Calculated properties

## SnC (space group P6$_{3}$mc, no. 186)
DFT (PBEsol) results
average electron effective mass: 0.09 m0

## RuIrGeSi (space group P4mm, no. 99)
DFT (PBEsol) results
atomic volume: 13.4 Å³/atom

## LaNi4Cu (space group P-6m2)
DFT (PBE) results
net magnetic moment μ: 0.14 Bohr magnetons per atom

## La$_{2}$NiTiO$_{6}$ (space group P4/mmm, no. 123), under 6 GPa
DFT (PBEsol) results
density of states N(E) averaged over approximately E$_{F}$ ± 0.2 eV: 0.195 states/eV per atom
degree of spin polarisation around E$_{F}$: 4.51 %

## 4H-ZnS, initial space group P63mc, form 1
optB88-vdW results
computed energy band gap: 1.99 eV
expt.: band gap 3.85 eV (4H)

## AgCu (space group P3m1, no. 156)
MACE-MPA-0 (machine-learned potential) results
E$_{f}$: 0.10 eV atom⁻¹

## TaNbC2 (space group P-6)
SevenNet-0 (machine-learned potential) results
C$_{44}$: 95.25 GPa
Poisson's ratio (Hill): 0.376
polycrystalline longitudinal sound velocity: 6.326 km s⁻¹
polycrystalline transverse sound velocity: 2.824 km s⁻¹
Debye temperature derived from elastic moduli: 411.5 K

## NiIr (space group R$\bar{3}$m, no. 166)
DFT (PBEsol) results
atomic volume: 12.5 Å³/atom